DFT results

formula & space group & case & functional & remark & surface energy per unit area [J/m^2] \\
\hline
Sc6ZnTe2 & P-62m & (10-10) surface, 13.3 Å film & HISS & doubtful: it includes the strain energy of another functional's geometry & 0.85 \\